{"formula": "Zn₂SeS", "sg": "I4̄2d, #122", "xc": "r2SCAN", "density [g/cm^3]": 4.76, "formation energy ΔEcp relative to the most competing phases [meV per atom]": 6, "cohesive energy of the solid [eV atom⁻¹]": 3.01}
{"formula": "ZrFe₂Si₂", "sg": "Pbcm, #57", "xc": "r2SCAN", "net magnetization [μB per atom]": 0.00}